DFT results

| Compound | Case | Theory | eQV_zz/h at the ⁷⁵As nucleus [MHz] | Spin density integrated over the atom's Voronoi cell [electrons] |
|---|---|---|---|---|
| gallium monoarsenide | v_Ga defect, charge 0, spin 3/2, about C3v symmetry, nucleus: As with 4 Ga at 2.45 to 2.47 Å, 7.96 Å from the atom with the most spin, mean of 3 alike | DD-PBE0 on HSE06 geometries | 9.69 | 0.038 |